Simulation summary

With PET-MAD-S 1.6 (machine-learned potential), we obtain for Ta3In2Se6 [R32] a ΔE_f of -0.81 eV/atom.

Calculations on CaTaNO2 [Imma] with mBJ yield an electron effective mass of 0.38 m₀.

With r2SCAN, we obtain for Pb2CdSnSe4 [R-3m] an electron effective mass of 0.15 m₀.

With HSE06, we obtain for LaOs2Ga2C [P4/mmm] (remark: without LO-TO splitting) an ω_max(Γ) of 518 1/cm.

Calculations on V2Mo2O7 [C2/m] with PBEsol yield a net spin moment of 0.37 μB per atom.

With vdW-DF2, we obtain for β-Al2TiO5 [Cmcm] (+1% uniaxial strain along [001]) a reciprocal of the direction-averaged inverse hole effective mass of 1.095 m₀.

Calculations on Ru2Pt4CoCu [C222] with MACE-MPA-0 (machine-learned potential) yield a bulk elastic modulus of 252 GPa.

Calculations on Cd4S3Se [Pm] (+3% shear strain between [100] and [001]) with r2SCAN yield a reciprocal of the direction-averaged inverse hole effective mass of 0.389 m₀, an E_strained − E_unstrained of 1.058 meV/atom and a τ of 0.424 GPa.

Calculations on CoPtPdNi [P2/m] with EAM (force field) yield a Hill-averaged shear modulus G_H of 60.79 GPa, a Hill Young's modulus E_H of 166.3 GPa, a ν_H of 0.367, a v_L (polycrystal) of 4.643 km/s, a v_t (polycrystal) of 2.125 km/s and a Debye temperature from elastic constants of 303.8 K.

With PBEsol, we obtain for YNi2Mg3 [P6/mmm] an atomic volume of 18.1 A^3/atom.

Calculations on Fe2Co2Cu5Au3 [Cm] (biaxial ε_∥ = -1%, (001) plane) with EAM (force field) yield an E_strained − E_unstrained of 0.507 meV/atom and a mean in-plane stress σ_∥ (positive = tensile) of -0.659 GPa.

With SevenNet-l3i5 (machine-learned potential), we obtain for CuPd5Cd2 [I4/mmm] an elastic stiffness c44 of 72.69 GPa, a ν_H of 0.371, a v_L (polycrystal) of 4.165 km/s, a v_t (polycrystal) of 1.884 km/s and a Debye temperature from elastic constants of 250.6 K.

With r2SCAN, we obtain for Pb2Cr3As2O2 [I-4m2] (-3% biaxial strain in the (001) plane) (remark: doubtful: it relaxed to a cell whose proportions differ from the given one's by over 8%) a theoretical VBM–CBM gap of 0.00 eV.

With PBEsol+DMFT, we obtain for BaV3O8 [C2/m] (+2% biaxial strain in the (001) plane, other dimensions held) a largest long-lived d-shell local moment in the paramagnetic state of 0.933 Bohr magnetons and a largest equal-time local magnetic moment of any d shell of 1.530 Bohr magnetons.

Calculations on Zr2Au4Ga3 [C2/m] with HSE06 yield an atomic volume of 18.2 A^3/atom.

With GFN1-xTB (tight binding), we obtain for Ga2Al2As3Sb [P3m1] an elastic stiffness c44 of 20.03 GPa, a ν_H of 0.315, a theoretical Vickers hardness (H_v, empirical model) of 3.830 GPa, a v_L (polycrystal) of 4.481 km/s, a v_t (polycrystal) of 2.330 km/s and a Debye temperature from elastic constants of 269.2 K.